Formula; Space group; System; Functional; Bader charge of the C atom (defect charge +4) [e]; Bader charge of the C atom (defect charge 0) [e]
rhombohedral BaTiO3; R3m; C on Ti's site; r²SCAN; 2.26; 2.29